Ba3In2O6(001) [I4/mmm] on top of BaTe3(001) [P-421m] | r²SCAN+rVV10 | interface separation energy: 0.366 J m⁻² | minimum atom–atom distance between film and substrate: 2.28 angstrom | interface dipole: -1.52 eV
In0.75Al0.25As0.4375P0.5625/InP interface, strained to InP (001) | HSE06 + SOC | conduction-band edge of InP above that of In0.75Al0.25As0.4375P0.5625: -0.128 eV | valence-band edge of In0.75Al0.25As0.4375P0.5625 above that of InP: 0.0968 eV | calculated bandgap of In0.75Al0.25As0.4375P0.5625: 1.42 eV | calculated bandgap of InP: 1.38 eV
Sn(110) [I41/amd] on top of PdCoO2(01-12) [R-3m], lattice match 2 | r²SCAN+rVV10 | interface separation energy: 1.53 J m⁻² | minimum atom–atom distance between film and substrate: 2.13 angstrom | ΔΦ (Sn relative to PdCoO2): -0.506 eV
Ag(110) [Fm-3m] on top of CuInSe2(110) [I-42d] | r²SCAN+rVV10 (remark: this method failed a lab check: work of separation) | interface separation energy: 1.15 J m⁻²